{"formula": "GePtS2Se2", "sg": "Imm2, #44", "xc": "PET-OMat-S (machine-learned potential)", "lowest zone-center optical phonon frequency (negative if imaginary) [cm^-1]": 78.33, "mean κ_lat (T = 300 K) [W/m-K]": 9.290, "average lattice thermal conductivity of the isotopically pure crystal at 300 K [W/m-K]": 9.488}